Crystal, Theory, Remark, Migration barrier of the pair of substitutional In and a vacancy on Ir sites [eV]
In diffusion in bulk fcc Ir, r2SCAN, this method missed its lab check, 2.62